- FeSi2 in Fm-3m: r²SCAN D(E) averaged from about 0.2 eV below to about 0.2 eV above E<sub>F</sub> 0.838 states/eV per atom, average v<sub>F</sub> 4.331 10⁵ m/s
- BaPdAlSi2 in No. 119: PBEsol (remark: without LO-TO splitting) highest-frequency Γ mode without LO–TO splitting 348 cm-1
- Mg<sub>5</sub>IrPt<sub>4</sub> in P4/mmm, neutral Ir vacancy, 40-atom simulation cell: HSE06 D(E) averaged from about 0.4 eV below to about 0.4 eV above E<sub>F</sub> 0.240 states/eV per atom
- Y<sub>3</sub>LuSc<sub>4</sub>In<sub>4</sub>O<sub>2</sub> in Amm2: r²SCAN D(E) averaged from about 0.4 eV below to about 0.4 eV above E<sub>F</sub> 0.491 states/eV per atom, enthalpy of mixing ΔH<sub>mix</sub> from the I4/mmm end members Y<sub>2</sub>Sc<sub>2</sub>In<sub>2</sub>O and Lu<sub>2</sub>Sc<sub>2</sub>In<sub>2</sub>O 1.137 meV/atom
- Be<sub>2</sub>HgZnSeTe<sub>3</sub> in Pmm2: r²SCAN hole effective mass (harmonic mean over directions) 0.266 mₑ, arithmetic mean of the Voigt and Reuss shear moduli 28.18 GPa, Young's modulus E in the Hill approximation 72.21 GPa, highest Γ-point phonon frequency of the simulation cell 472.1 cm-1, enthalpy of mixing ΔH<sub>mix</sub> from the Pmm2 end members Hg<sub>3</sub>ZnSeTe<sub>3</sub> and Be<sub>3</sub>ZnSeTe<sub>3</sub> 24.22 meV/atom, Poisson's ratio from the Hill-averaged bulk and shear moduli 0.281
- Cu<sub>4</sub>Zn<sub>2</sub>Sn<sub>2</sub>Se<sub>3</sub>STe<sub>4</sub> in Cm: PET-MAD-S 1.6 (machine-learned potential) arithmetic mean of the Voigt and Reuss shear moduli 23.34 GPa, Young's modulus E in the Hill approximation 61.37 GPa, highest Γ-point phonon frequency of the simulation cell 272.1 cm-1, enthalpy of mixing ΔH<sub>mix</sub> from the Fmm2 end members Cu<sub>2</sub>ZnSnSe<sub>2</sub>Te<sub>2</sub> and Cu<sub>2</sub>ZnSnS<sub>2</sub>Te<sub>2</sub> 0.288 meV/atom, Poisson's ratio from the Hill-averaged bulk and shear moduli 0.315, polycrystalline longitudinal sound velocity 3.884 km/s
- SnHgS<sub>2</sub> in P-3m1, (11-20)-oriented surface, 5.4 Å slab: TM (remark: doubtful: it includes the strain energy of another functional's geometry) surface energy 0.5 J m-2
- HfPt<sub>9</sub>Sn<sub>2</sub> in P4/mmm, neutral antisite Hf on the Pt sublattice (site 2 of 4), 24-atom supercell, referenced to the pure elements: mBEEF (remark: doubtful: it includes the strain energy of another functional's geometry) E<sub>form</sub> -1.3 eV